Relaxed structures from a DFT study of an ordered monolayer of the alcohol C18H38O (R-OH → RO* + H*, R = octadecyl, H* on a surface anion) on bare GaN(10-10)

They can include metastable forms, forms that only their symmetry keeps from distorting, and reference structures, such as a clean host or a free molecule. Many lattices were held, and may come from another functional. Learned potentials proposed many of the starting structures, and made any amorphous part.

A slab (36 C, 24 Ga, 76 H, 24 N and 2 O atoms), relaxed in rev-vdW-DF2 with the first 24 atoms held:
162
Lattice="8.3763 4.5474 0 -2.4687 4.5474 0 0 0 54" pbc="T T F"
N 0.464 2.475 1
N 3.256 3.991 1
N 6.048 5.507 1
Ga 1.319 0.9 1.248
Ga 4.111 2.416 1.248
Ga 6.903 3.932 1.248
Ga -1.228 2.262 1.797
Ga 1.564 3.777 1.797
Ga 4.356 5.293 1.797
N -2.155 3.97 1.881
N 0.637 5.486 1.881
N 3.429 7.002 1.881
N -0.935 1.723 3.729
N 1.857 3.239 3.729
N 4.649 4.754 3.729
Ga -0.011 0.02 3.779
Ga 2.781 1.536 3.779
Ga 5.573 3.052 3.779
Ga 0.163 3.03 4.622
Ga 2.955 4.546 4.622
N -0.769 4.747 4.649
Ga 5.747 6.062 4.622
N 2.023 6.263 4.649
N 4.815 7.778 4.649
Ga 1.394 0.764 6.513
Ga 4.181 2.278 6.513
N 0.475 2.487 6.493
Ga 6.979 3.792 6.517
N 3.241 3.989 6.498
N 6.044 5.509 6.487
Ga -1.228 2.285 7.393
N -2.16 3.999 7.43
Ga 4.337 5.307 7.401
N 3.405 7.02 7.431
Ga 1.555 3.791 7.456
N 0.622 5.51 7.455
N -0.916 1.71 9.246
Ga 2.782 1.528 9.297
N 1.853 3.235 9.33
Ga 8.338 4.526 9.318
N 4.652 4.736 9.266
Ga 3.153 7.595 9.315
Ga 5.698 6.176 9.967
Ga 2.973 4.536 10.244
N -0.76 4.725 10.186
N 2.036 6.24 10.187
N 4.816 7.774 10.195
Ga 0.138 3.002 10.255
H -1.011 5.071 11.128
H 1.847 6.632 11.128
O 0.116 2.137 11.877
O 3.456 3.897 11.912
H 4.895 5.44 12.141
H 6.098 3.336 12.484
C 4.38 4.619 12.717
H 2.503 1.548 12.864
H 1.14 3.629 12.962
C 0.67 2.636 13.096
C 5.444 3.697 13.3
H 3.837 5.147 13.532
C 1.713 1.665 13.632
H 4.93 2.817 13.728
H -0.15 2.756 13.836
H -1.227 5.219 13.773
H 6.795 5.263 13.962
H 5.612 7.703 14.202
C 6.293 4.369 14.382
H 1.688 5.512 14.644
H 2.818 3.133 14.761
C 2.363 2.139 14.929
C 4.87 7.973 14.98
H 5.631 4.737 15.192
H 4.378 7.024 15.27
C 0.958 5.722 15.451
H 1.589 2.289 15.707
H 0.49 4.746 15.688
H 0.172 0.409 15.93
H -0.992 2.801 16.022
C 5.591 8.548 16.201
H 4.634 2.677 16.431
H 3.501 5.084 16.401
C 1.699 6.25 16.677
C 6.628 7.594 16.795
H 7.312 4.256 16.978
H 6.14 6.633 17.048
C 2.766 5.295 17.204
H 2.302 4.319 17.447
H 3.438 1.918 17.483
H 0.759 2.418 17.82
H -0.567 4.568 17.79
C -1.042 3.598 18.035
H 5.306 4.667 18.181
H 3.966 6.806 18.187
C 3.498 5.832 18.433
C 0.011 2.647 18.605
H -1.795 3.824 18.816
H -0.463 1.679 18.856
C 4.562 4.879 18.975
H 4.095 3.904 19.215
H 2.761 6.048 19.232
H 2.535 2.027 19.602
H 1.199 4.168 19.59
C 0.73 3.196 19.838
H 7.084 4.248 19.976
H 5.748 6.392 19.971
C 5.279 5.418 20.212
C 1.792 2.248 20.394
H 1.324 1.275 20.642
H -0.014 3.418 20.629
C 6.337 4.466 20.766
H 5.866 3.493 21.008
H 4.532 5.634 21.002
H 2.985 3.764 21.378
H 1.85 6.169 21.387
C 2.515 2.793 21.625
H -1.986 3.843 21.776
H 7.518 5.984 21.759
C 7.05 5.01 22.002
C 1.106 6.388 22.179
H 1.772 3.014 22.418
H 0.636 5.415 22.423
C 5.64 8.609 22.562
H 6.301 5.228 22.79
H 5.171 7.636 22.806
H 4.763 3.355 23.171
H 3.636 5.765 23.178
C 4.295 2.382 23.414
H 0.914 1.034 23.552
H -0.222 3.437 23.59
C -2.028 4.611 23.799
C 2.886 5.978 23.967
H 3.549 2.598 24.205
H 2.418 5.003 24.204
C -0.976 3.662 24.371
H -1.449 2.692 24.617
H 8.065 4.837 24.581
H 5.416 5.362 25.001
H 4.068 7.489 24.972
C 3.596 6.516 25.209
H 1.53 3.032 25.41
H 0.205 5.183 25.358
C -0.271 4.215 25.609
C 4.648 5.563 25.775
H 4.178 4.583 25.989
H 2.843 6.734 25.992
C 0.778 3.268 26.19
H 0.301 2.304 26.449
H -1.025 4.445 26.388
H 7.155 4.905 26.85
H 5.802 7.061 26.823
C 5.33 6.085 27.04
H 3.299 2.624 27.246
H 1.968 4.791 27.158
C 1.489 3.83 27.422
C 6.373 5.119 27.598
H 4.56 6.286 27.809
H 5.914 4.156 27.876
C 2.532 2.874 27.999
H 0.736 4.069 28.196
H 2.069 1.927 28.32
H 6.87 5.526 28.493
H 3.047 3.31 28.869

A slab (36 C, 24 Ga, 76 H, 24 N and 2 O atoms), relaxed in rev-vdW-DF2 with the first 24 atoms held:
162
Lattice="-8.053 1.5158 0 -0.3234 -6.0632 0 0 0 54" pbc="T T F"
N -2.652 -5.104 1
N -7.912 -2.072 1
N -5.12 -0.557 1
Ga -7.057 -3.647 1.248
Ga -4.265 -2.131 1.248
Ga -1.473 -0.616 1.248
Ga -1.551 -3.802 1.797
Ga -6.812 -0.77 1.797
Ga -4.02 0.746 1.797
N -5.271 -3.609 1.881
N -2.479 -2.093 1.881
N -7.74 0.939 1.881
N -1.259 -4.341 3.729
N -6.519 -1.309 3.729
N -3.727 0.207 3.729
Ga -0.334 -6.043 3.779
Ga -5.595 -3.012 3.779
Ga -2.803 -1.496 3.779
Ga -2.953 -4.549 4.622
N -6.677 -4.348 4.649
N -3.885 -2.832 4.649
Ga -8.214 -1.517 4.622
N -1.093 -1.316 4.649
Ga -5.422 -0.001 4.622
N -2.662 -5.107 6.506
Ga -6.983 -3.777 6.508
Ga -4.188 -2.273 6.515
N -7.925 -2.066 6.487
Ga -1.399 -0.757 6.522
N -5.109 -0.551 6.49
Ga -1.574 -3.79 7.42
N -5.282 -3.596 7.438
N -2.501 -2.071 7.445
Ga -6.818 -0.737 7.374
N -7.743 0.978 7.432
Ga -4.026 0.749 7.463
N -6.507 -1.318 9.211
N -1.247 -4.364 9.301
Ga -5.585 -3.016 9.273
Ga -2.756 -1.488 9.335
Ga -0.021 -0.02 9.321
N -3.726 0.204 9.344
Ga -0.203 -2.904 9.954
N -6.651 -4.36 10.182
N -3.876 -2.852 10.151
N -1.08 -1.318 10.197
Ga -5.437 -0.043 10.24
Ga -2.924 -4.562 10.286
H -4.048 -2.568 11.126
H -6.812 -4.074 11.16
O -5.747 -0.882 11.843
H -0.643 -4.881 12.074
O -2.754 -4.802 12.093
H -3.785 -0.925 12.59
C -1.514 -4.931 12.776
H -1.185 -1.012 12.84
H -4.996 -3.161 12.919
C -4.836 -1.002 12.936
H -1.394 -4.069 13.467
H -4.981 -0.165 13.649
C -1.125 -0.175 13.56
C -5.047 -2.33 13.652
H -7.02 1.214 13.836
H -6.063 -2.357 14.09
H -2.985 -2.488 14.248
H -2.031 -0.222 14.191
C -7.942 1.188 14.452
H -7.957 -0.971 14.553
H -4.055 -4.707 14.676
C -3.982 -2.557 14.722
H -8.201 -4.015 15.148
C -7.983 -0.116 15.258
C -4.094 -3.901 15.433
H -4.026 -1.739 15.468
H -0.905 -1.698 15.778
H -5.879 -0.207 15.79
H -5.08 -3.984 15.929
H -2 -4.022 15.952
C -6.864 -0.274 16.29
H -6.905 -2.437 16.36
C -2.982 -4.105 16.458
H -2.693 -0.204 16.457
H -6.903 0.576 17.001
C -6.953 -1.589 17.071
C -3.058 -5.44 17.193
H -3.011 -3.281 17.198
H -7.946 -1.659 17.556
H -0.96 -5.524 17.713
H -4.867 -1.67 17.654
H -3.716 0.534 17.697
H -5.878 -3.927 18.145
C -5.862 -1.763 18.132
C -1.941 -5.622 18.218
H -1.613 -1.72 18.213
C -5.941 -3.098 18.877
H -5.927 -0.932 18.862
H -1.987 -4.796 18.956
C -1.682 -0.896 18.95
H -6.934 -3.192 19.358
H -2.673 -1.002 19.432
H -3.855 -3.168 19.456
H -7.649 0.563 19.52
C -4.848 -3.279 19.933
H -4.507 0.62 19.911
H -0.566 -3.226 19.989
C -0.587 -1.064 20.001
C -4.911 -4.627 20.656
H -4.921 -2.462 20.678
C -0.651 -2.405 20.728
H -0.662 -0.242 20.74
H -5.905 -4.744 21.128
H -2.828 -4.675 21.245
H -1.648 -2.52 21.197
H -6.625 -0.928 21.325
C -3.822 -4.804 21.716
H -3.452 -0.905 21.673
H -7.577 -3.216 21.763
C -7.621 -1.055 21.792
C -3.549 -0.096 22.424
H -3.91 -3.996 22.468
C -7.676 -2.403 22.509
H -7.713 -0.24 22.537
H -4.545 -0.23 22.888
H -0.622 -4.049 22.968
H -1.47 -0.127 23.029
H -5.602 -2.427 23.121
H -2.396 -2.429 23.449
H -6.526 -4.727 23.541
C -2.467 -0.266 23.492
C -6.6 -2.566 23.58
H -2.891 -5.523 24.244
C -2.511 -1.622 24.198
C -6.646 -3.919 24.289
H -6.706 -1.757 24.329
H -3.512 -1.766 24.65
H -7.649 -4.064 24.735
H -0.441 -1.627 24.828
H -4.579 -3.923 24.926
H -1.341 -3.94 25.245
C -1.441 -1.777 25.279
H -5.172 -0.171 25.332
C -5.58 -4.073 25.373
C -1.476 -3.13 25.989
H -1.561 -0.971 26.029
H -5.703 -3.267 26.123
C -5.296 0.636 26.08
H -2.479 -3.287 26.43
H -6.297 0.485 26.528
H -7.468 -1.604 26.64
H -3.555 -5.431 26.714
H -0.312 -5.449 27.081
C -0.417 -3.27 27.083
H -4.132 -1.696 27.14
C -4.229 0.482 27.166
C -0.463 -4.622 27.795
H -0.549 -2.455 27.82
H -4.674 -4.772 27.911
C -4.277 -0.877 27.864
H -1.439 -4.781 28.284
H -5.252 -1.037 28.353
H -7.735 -3.187 28.568
H -3.494 -0.968 28.633

A slab (36 C, 24 Ga, 76 H, 24 N and 2 O atoms), relaxed in rev-vdW-DF2 with the first 24 atoms held:
162
Lattice="8.3763 4.5474 0 -2.4687 4.5474 0 0 0 54" pbc="T T F"
N 0.464 2.475 1
N 3.256 3.991 1
N 6.048 5.507 1
Ga 1.319 0.9 1.248
Ga 4.111 2.416 1.248
Ga 6.903 3.932 1.248
Ga -1.228 2.262 1.797
Ga 1.564 3.777 1.797
Ga 4.356 5.293 1.797
N -2.155 3.97 1.881
N 0.637 5.486 1.881
N 3.429 7.002 1.881
N -0.935 1.723 3.729
N 1.857 3.239 3.729
N 4.649 4.754 3.729
Ga -0.011 0.02 3.779
Ga 2.781 1.536 3.779
Ga 5.573 3.052 3.779
Ga 0.163 3.03 4.622
Ga 2.955 4.546 4.622
N -0.769 4.747 4.649
Ga 5.747 6.062 4.622
N 2.023 6.263 4.649
N 4.815 7.778 4.649
Ga 1.395 0.765 6.511
Ga 4.186 2.275 6.521
N 0.454 2.475 6.493
Ga 6.977 3.796 6.511
N 3.253 3.995 6.496
N 6.054 5.515 6.491
Ga -1.236 2.276 7.441
Ga 1.542 3.789 7.409
N -2.166 3.994 7.434
Ga 4.358 5.317 7.404
N 0.615 5.507 7.444
N 3.424 7.031 7.438
Ga -0.004 0.018 9.271
N 1.85 3.216 9.284
N 4.666 4.743 9.276
Ga 0.357 6.078 9.336
N 7.438 6.266 9.293
Ga 3.082 7.557 9.324
Ga 2.889 4.662 9.957
N -0.761 4.717 10.185
N 2.025 6.263 10.222
N 4.834 7.763 10.162
Ga 0.155 3.009 10.257
Ga 5.753 6.047 10.251
H -0.997 5.116 11.115
H 4.663 8.142 11.109
O 0.54 2.211 11.863
O 6.092 5.431 11.944
H 4.485 4.063 12.092
H 1.746 3.748 12.667
C 5.197 4.655 12.725
H 2.97 1.619 12.852
H 4.146 7.589 12.921
C 1.192 2.825 12.966
H 4.576 5.311 13.375
C 2.164 1.827 13.584
C 6.005 3.686 13.584
H 0.439 3.145 13.718
H -0.851 5.424 13.741
H 5.315 3.006 14.111
H 7.462 5.203 14.08
H 6.158 7.607 14.459
C 6.922 4.385 14.591
H 2.075 5.616 14.655
H 3.257 3.284 14.757
C 2.78 2.296 14.901
C 5.453 7.97 15.235
H 6.3 4.86 15.377
C 1.339 5.854 15.449
H 4.918 7.069 15.596
H 1.983 2.457 15.653
H 0.838 4.895 15.684
H -1.634 4.956 16.068
H -0.381 2.784 16.22
C -2.141 4.03 16.401
H 3.859 5.168 16.375
H 5.024 2.789 16.452
C 2.081 6.363 16.683
C -1.113 3.071 17.002
H 7.993 4.348 17.19
C 3.145 5.392 17.194
H 6.758 6.676 17.293
H 2.672 4.425 17.451
H 1.355 6.572 17.493
H 0.122 4.589 17.937
H 1.403 2.416 17.999
H 5.692 4.72 18.113
H 4.395 6.887 18.138
C -0.37 3.637 18.214
C 3.915 5.923 18.402
C 0.671 2.675 18.789
C 4.974 4.954 18.925
H -1.103 3.9 19.003
H 0.18 1.721 19.062
H 4.495 3.99 19.185
H 3.202 6.159 19.217
H 1.903 4.185 19.736
H 3.191 2.013 19.762
H 7.509 4.278 19.871
H 6.218 6.45 19.875
C 1.417 3.228 20.005
C 5.734 5.489 20.137
C 2.466 2.264 20.562
C 6.785 4.52 20.675
H 1.98 1.306 20.832
H 0.688 3.478 20.801
H 6.3 3.559 20.937
H 5.013 5.73 20.943
H 3.709 3.768 21.504
H 2.524 6.139 21.523
H -0.35 1.469 21.627
H -1.534 3.842 21.643
C 3.221 2.811 21.774
C 7.538 5.059 21.891
C 1.801 6.39 22.324
C 6.114 8.636 22.441
H 2.498 3.06 22.576
H 1.312 5.433 22.593
H 6.811 5.305 22.69
H 5.625 7.678 22.705
H 5.517 3.34 23.268
H 4.33 5.714 23.292
H 1.439 1.044 23.396
H 0.262 3.421 23.426
C 2.557 6.932 23.536
C -1.517 4.633 23.66
C 3.601 5.961 24.088
C -0.472 3.668 24.219
H 4.301 2.637 24.336
H 3.11 5.003 24.35
H 0.22 0.333 24.454
H -0.96 2.71 24.483
H 4.835 7.458 25.049
H 6.131 5.298 25.082
H 2.048 3.011 25.22
H 0.75 5.178 25.174
C 4.345 6.5 25.31
C 0.265 4.219 25.44
C 5.387 5.531 25.869
C 1.31 3.26 26.009
H 4.899 4.568 26.114
H 3.613 6.747 26.104
H -0.471 4.466 26.23
H 0.824 2.302 26.276
H 7.902 4.835 26.899
H 6.598 7.022 26.863
H 3.835 2.585 27.029
H 2.529 4.77 26.961
C 6.109 6.061 27.109
C 2.043 3.814 27.231
C 7.144 5.082 27.661
C 3.083 2.847 27.793
H 5.362 6.294 27.891
H 1.304 4.062 28.015
H 6.67 4.135 27.968
H 2.613 1.906 28.122
H 7.671 5.495 28.536
H 3.618 3.277 28.655

A slab (18 C, 16 Ga, 38 H, 16 N and 1 O atoms), relaxed in rev-vdW-DF2 with the first 16 atoms held:
89
Lattice="5.5842 3.0316 0 -2.4687 4.5474 0 0 0 54" pbc="T T F"
N 0.464 2.475 1
N 3.256 3.991 1
Ga 1.319 0.9 1.248
Ga 4.111 2.416 1.248
Ga -1.228 2.262 1.797
Ga 1.564 3.777 1.797
N -2.155 3.97 1.881
N 0.637 5.486 1.881
N -0.935 1.723 3.729
N 1.857 3.239 3.729
Ga -0.011 0.02 3.779
Ga 2.781 1.536 3.779
Ga 0.163 3.03 4.622
Ga 2.955 4.546 4.622
N -0.769 4.747 4.649
N 2.023 6.263 4.649
Ga 1.393 0.762 6.512
Ga 4.189 2.277 6.521
N 0.462 2.476 6.49
N 3.258 3.998 6.5
Ga -1.227 2.287 7.419
Ga 1.546 3.794 7.404
N -2.159 4.001 7.439
N 0.615 5.507 7.431
Ga 2.821 1.531 9.313
N -0.913 1.714 9.306
N 1.85 3.217 9.268
Ga 3.087 7.558 9.327
Ga 2.885 4.655 9.977
N -0.757 4.726 10.182
N 2.02 6.263 10.186
Ga 0.17 3.023 10.251
H -0.957 5.086 11.132
O 0.605 2.414 11.941
H 2.09 3.929 12.033
H 0.72 6.252 12.248
C 1.616 3.113 12.657
C 2.722 2.183 13.127
H 4.229 3.736 13.331
H 2.985 6.138 13.391
H 1.167 3.66 13.512
H 2.268 1.382 13.74
C 3.815 2.896 13.924
C 2.485 6.5 14.311
H 0.822 0.457 14.737
H -0.454 2.764 14.717
H 3.382 3.348 14.837
H 2.066 5.6 14.804
C -2.067 4.11 15.233
C -0.939 3.16 15.63
H 0.556 4.677 16.02
H 1.712 2.429 16.067
H 4.216 5.31 16.144
H 3.014 7.517 16.145
C 0.108 3.805 16.536
C 1.216 2.846 16.965
H 3.874 2.128 17.397
H -0.387 4.219 17.436
H 2.707 4.365 17.35
H 0.769 1.977 17.485
C 2.262 3.493 17.869
C 3.374 2.537 18.297
H 4.844 4.072 18.695
H 3.579 6.398 18.73
H 2.932 1.663 18.812
H 1.766 3.906 18.769
C 4.413 3.189 19.206
C 3.071 6.796 19.63
H -1.055 5.311 20.026
H 0.175 3.116 20.113
H 3.911 3.588 20.11
H 2.641 5.914 20.143
C -1.489 4.433 20.544
C -0.364 3.505 20.999
H 0.463 0.295 21.434
H 1.051 5.077 21.444
H -0.798 2.617 21.498
H 2.283 2.861 21.524
C 0.624 4.185 21.944
C 1.76 3.275 22.408
H 0.078 4.571 22.827
H 3.181 4.858 22.773
H 1.337 2.401 22.942
H 4.451 2.656 22.88
C 2.773 3.981 23.309
C 3.919 3.073 23.751
H 2.253 4.386 24.197
H 3.544 2.221 24.342
H 4.654 3.613 24.368

A slab (18 C, 16 Ga, 38 H, 16 N and 1 O atoms), relaxed in rev-vdW-DF2 with the first 16 atoms held:
89
Lattice="5.5842 3.0316 0 -2.4687 4.5474 0 0 0 54" pbc="T T F"
N 0.464 2.475 1
N 3.256 3.991 1
Ga 1.319 0.9 1.248
Ga 4.111 2.416 1.248
Ga -1.228 2.262 1.797
Ga 1.564 3.777 1.797
N -2.155 3.97 1.881
N 0.637 5.486 1.881
N -0.935 1.723 3.729
N 1.857 3.239 3.729
Ga -0.011 0.02 3.779
Ga 2.781 1.536 3.779
Ga 0.163 3.03 4.622
Ga 2.955 4.546 4.622
N -0.769 4.747 4.649
N 2.023 6.263 4.649
Ga 1.396 0.758 6.522
Ga 4.186 2.275 6.515
N 0.466 2.479 6.496
N 3.254 3.99 6.488
Ga 1.564 3.799 7.412
Ga 4.339 5.307 7.402
N 0.631 5.513 7.446
N 3.409 7.022 7.439
N 1.877 3.225 9.294
Ga -2.435 4.563 9.326
N 4.645 4.734 9.267
Ga 0.289 6.035 9.335
Ga 0.094 3.146 9.972
Ga 2.96 4.532 10.24
N -0.775 4.746 10.224
N 2.033 6.242 10.192
H 1.84 6.613 11.139
O 3.351 3.882 11.928
H 0.035 2.079 12.016
H 3.086 5.798 12.731
C 3.656 4.863 12.918
C -0.433 2.172 13.026
H 2.361 1.706 13.27
H -0.319 3.231 13.322
H 0.358 0.244 13.616
H 3.309 4.478 13.897
C 0.356 1.285 13.987
C 1.786 1.77 14.214
H 1.757 2.848 14.469
H 2.007 6.233 14.73
H -0.179 1.267 14.957
H 0.162 4.5 15.044
C 0.042 5.564 15.328
C 1.411 6.154 15.658
H 3.752 2.646 16.019
H -1.423 2.909 16.037
H -0.584 5.559 16.241
H 2.278 4.3 16.349
C 2.188 5.348 16.695
C 3.581 5.906 16.979
H 0.752 2.622 17.346
H -2.09 3.926 17.315
H 1.611 5.3 17.639
H 4.429 4.049 17.695
C 4.356 5.104 18.023
C 0.173 2.616 18.29
H 0.101 3.675 18.602
H 2.927 2.357 18.693
H 1.004 0.766 19.046
H 3.784 5.082 18.97
C 0.935 1.828 19.354
C 2.337 2.367 19.63
H 2.268 3.431 19.929
H 2.626 6.619 20.091
H 0.352 1.827 20.295
H 0.677 5.067 20.413
C 0.609 6.131 20.712
C 2.01 6.662 21.01
H 4.417 3.186 21.279
H -0.857 3.331 21.514
H 2.479 1.593 21.642
H 2.749 4.82 21.867
C 2.708 5.895 22.133
C -1.465 3.358 22.439
H -1.502 4.423 22.742
H 1.272 3.055 22.93
H 2.091 5.953 23.051
H -0.717 1.487 23.214
C -0.763 2.546 23.528
C 0.644 3.055 23.837
H 0.616 4.09 24.215
H -1.377 2.563 24.448
H 1.147 2.434 24.594

A slab (18 C, 16 Ga, 38 H, 16 N and 1 O atoms), relaxed in rev-vdW-DF2 with the first 16 atoms held:
89
Lattice="5.5842 3.0316 0 -2.4687 4.5474 0 0 0 54" pbc="T T F"
N 0.464 2.475 1
N 3.256 3.991 1
Ga 1.319 0.9 1.248
Ga 4.111 2.416 1.248
Ga -1.228 2.262 1.797
Ga 1.564 3.777 1.797
N -2.155 3.97 1.881
N 0.637 5.486 1.881
N -0.935 1.723 3.729
N 1.857 3.239 3.729
Ga -0.011 0.02 3.779
Ga 2.781 1.536 3.779
Ga 0.163 3.03 4.622
Ga 2.955 4.546 4.622
N -0.769 4.747 4.649
N 2.023 6.263 4.649
Ga 1.395 0.759 6.522
Ga 4.187 2.276 6.515
N 0.462 2.479 6.496
N 3.256 3.992 6.488
Ga 1.563 3.801 7.404
Ga 4.337 5.309 7.406
N 0.63 5.514 7.442
N 3.407 7.023 7.443
Ga 0.028 0.016 9.333
N 1.878 3.227 9.278
N 4.643 4.735 9.28
Ga 0.291 6.04 9.333
Ga 0.097 3.153 9.952
Ga 2.947 4.535 10.242
N -0.774 4.745 10.215
N 2.03 6.244 10.193
H 1.82 6.609 11.14
O 3.266 3.821 11.902
H 3.61 5.757 12.674
C 3.685 4.684 12.964
H 0.925 4.163 13.225
H 4.756 4.491 13.194
H 1.221 5.822 13.77
C 1.355 4.758 14.052
C 2.842 4.44 14.205
H 2.955 3.38 14.495
H -1.376 4.195 14.52
H 3.262 5.037 15.037
H 1.41 1.278 15.123
C -0.887 4.753 15.342
C 0.609 4.457 15.351
H 0.757 3.389 15.604
H 4.518 2.615 15.904
H 1.08 5.022 16.179
H 4.842 4.225 16.55
C 5.019 3.148 16.733
C -1.537 4.385 16.677
H -1.358 3.312 16.884
H 2.37 2.535 17.263
H -1.029 4.932 17.495
H 2.713 4.129 17.937
C 4.371 2.747 18.056
C 2.875 3.046 18.106
H 2.065 6.213 18.233
H 0.212 2.42 18.625
H 4.88 3.266 18.892
H 0.557 4.016 19.295
C 2.214 2.633 19.418
C 0.718 2.933 19.466
H 2.374 1.549 19.586
H 3.643 5.32 20.005
H 2.719 3.142 20.262
H -1.601 3.894 20.65
C 0.063 2.523 20.783
C -1.433 2.815 20.836
H 0.231 1.442 20.955
H 1.506 5.214 21.359
H 0.569 3.041 21.62
H 1.847 6.833 21.969
C 3.497 5.456 22.161
C 2.001 5.759 22.187
H 3.659 4.376 22.349
H -0.639 5.13 22.615
H -1.586 2.956 22.992
H 2.109 2.208 23.235
C 1.307 5.412 23.503
C -0.197 5.685 23.463
H 1.478 4.343 23.743
H 1.768 5.987 24.33
H 0.461 0.964 24.675
C -0.925 5.318 24.753
H -0.792 4.25 24.993
H 1.929 1.351 25.607

A slab (36 C, 40 Ga, 76 H, 40 N and 2 O atoms), relaxed in rev-vdW-DF2 with the first 40 atoms held:
194
Lattice="-2.1454 10.6106 0 -8.053 1.5158 0 0 0 54" pbc="T T F"
N -2.328 0.959 1
N -7.589 3.991 1
N -4.797 5.507 1
N -2.005 7.022 1
N -7.266 10.054 1
Ga -6.734 2.416 1.248
Ga -3.942 3.932 1.248
Ga -1.15 5.448 1.248
Ga -6.411 8.479 1.248
Ga -3.619 9.995 1.248
Ga -1.228 2.262 1.797
Ga -6.489 5.293 1.797
Ga -3.697 6.809 1.797
Ga -8.957 9.841 1.797
Ga -6.165 11.357 1.797
N -4.948 2.455 1.881
N -2.155 3.97 1.881
N -7.416 7.002 1.881
N -4.624 8.518 1.881
N -9.885 11.549 1.881
N -0.935 1.723 3.729
N -6.196 4.754 3.729
N -3.404 6.27 3.729
N -8.665 9.302 3.729
N -5.873 10.818 3.729
Ga -0.011 0.02 3.779
Ga -5.272 3.052 3.779
Ga -2.48 4.567 3.779
Ga -7.74 7.599 3.779
Ga -4.948 9.115 3.779
Ga -2.63 1.514 4.622
N -6.354 1.715 4.649
N -3.561 3.231 4.649
Ga -7.89 4.546 4.622
Ga -5.098 6.062 4.622
N -8.822 6.263 4.649
Ga -2.306 7.578 4.622
N -6.03 7.778 4.649
N -3.238 9.294 4.649
Ga -7.567 10.609 4.622
N -2.33 0.969 6.504
Ga -6.658 2.277 6.512
Ga -3.861 3.786 6.522
N -7.591 3.991 6.491
Ga -1.078 5.312 6.512
N -4.798 5.505 6.499
N -2.004 7.031 6.496
Ga -6.332 8.332 6.524
Ga -3.546 9.857 6.519
N -7.263 10.052 6.492
Ga -1.228 2.29 7.419
N -4.964 2.47 7.43
N -2.161 4.005 7.446
Ga -6.51 5.306 7.41
Ga -3.712 6.841 7.389
N -7.443 7.017 7.434
N -4.638 8.548 7.436
Ga -8.957 9.872 7.408
Ga -6.18 11.363 7.422
N -9.895 11.581 7.428
N -0.91 1.731 9.305
Ga -5.222 3.036 9.31
Ga -2.494 4.518 9.337
N -6.182 4.729 9.277
N -3.379 6.25 9.31
Ga -7.703 7.594 9.315
N -8.647 9.29 9.279
Ga -2.19 10.6 9.308
N -5.873 10.799 9.307
Ga -4.936 9.092 9.377
Ga -2.691 1.636 9.987
Ga -5.174 6.189 9.971
Ga -2.367 7.741 9.955
N -6.356 1.689 10.121
N -3.567 3.234 10.211
N -8.814 6.246 10.186
N -6.042 7.779 10.178
N -3.245 9.317 10.208
Ga -7.855 4.547 10.259
Ga -7.562 10.593 10.259
H -6.502 1.92 11.114
H -8.935 6.511 11.176
H -5.622 3.492 11.905
O -7.575 4.296 12.049
O -7.576 10.355 12.065
H -5.649 9.513 12.181
H -4.265 5.471 12.516
C -6.428 3.691 12.642
H -5.761 6.465 12.64
H -3.862 1.972 12.843
C -6.517 9.769 12.821
H -2.313 1.085 12.881
H -6.719 2.715 13.087
C -5.076 5.804 13.207
H -4.087 8.456 13.336
H -6.873 8.81 13.255
C -3.205 1.361 13.49
H -2.671 7.407 13.47
C -5.822 4.575 13.719
H -1.104 3.234 13.764
H -2.62 4.147 13.785
C -6.077 10.703 13.938
C -3.569 7.76 14.021
H -5.12 3.956 14.307
C -1.986 3.467 14.39
H -6.619 4.893 14.413
C -4.469 6.581 14.374
H -2.812 10.45 14.424
H -9.406 10.974 14.529
H -6.968 10.988 14.528
H -5.418 10.137 14.624
C -2.752 2.182 14.699
H -1.261 6.156 14.848
H -7.847 6.69 14.899
H -3.9 5.878 15.013
H -5.3 6.948 15.008
C -2.277 9.731 15.077
H -2.121 1.541 15.346
H -3.643 2.426 15.314
C -3.139 8.492 15.291
C -8.76 6.943 15.473
H -7.536 3.281 15.595
H -6.06 2.316 15.704
C -1.549 4.17 15.676
H -4.048 8.782 15.855
H -2.601 7.785 15.953
H -8.019 9.566 15.979
H -6.57 8.564 16.086
C -6.994 2.569 16.245
H -0.977 3.454 16.3
H -2.445 4.428 16.277
C -9.98 11.919 16.404
C -7.496 8.84 16.63
H -6.326 5.226 16.74
H -4.863 4.244 16.843
C -8.368 7.599 16.798
H -2.864 10.654 16.942
H -9.449 11.196 17.053
H -6.787 11.482 17.111
H -5.334 10.488 17.22
C -5.791 4.506 17.389
H -7.841 6.859 17.431
H -9.286 7.868 17.357
C -6.644 3.252 17.566
H -5.123 7.143 17.807
C -6.26 10.761 17.765
H -3.657 6.169 17.922
C -7.123 9.516 17.949
H -7.577 3.517 18.1
H -6.113 2.537 18.223
H -3.425 2.793 18.2
H -1.971 1.799 18.285
C -4.576 6.448 18.475
H -8.047 9.788 18.496
H -6.592 8.794 18.598
C -5.422 5.196 18.7
H -3.872 9.102 18.81
C -2.879 2.084 18.853
H -2.426 8.097 18.902
C -3.739 0.842 19.075
H -2.207 4.749 19.242
H -8.802 5.273 19.239
H -6.345 5.464 19.25
H -4.873 4.489 19.352
C -3.32 8.411 19.477
H -4.659 1.122 19.625
H -0.41 0.448 19.744
H -5.346 10.74 19.73
C -4.185 7.183 19.756
H -9.185 11.536 19.785
C -1.62 4.043 19.861
C -2.463 2.799 20.137
H -7.555 7.278 20.098
H -9.032 8.231 20.2
H -5.097 7.488 20.306
H -3.641 6.491 20.428
C -10.041 11.883 20.393
H -3.365 3.082 20.714
C -2.869 9.164 20.728
H -1.895 2.101 20.782
C -8.385 7.546 20.778
C -1.122 4.765 21.113
H -6.765 2.893 21.329
H -3.756 9.5 21.301
H -2.317 8.475 21.396
C -7.377 2.022 21.618
H -8.541 5.594 21.707
H -7.278 9.184 21.71
H -1.982 5.025 21.761
C -7.826 8.272 21.999
H -6.753 1.367 22.249
H -8.208 2.39 22.243
H -7.131 7.627 22.562
H -8.633 8.572 22.689
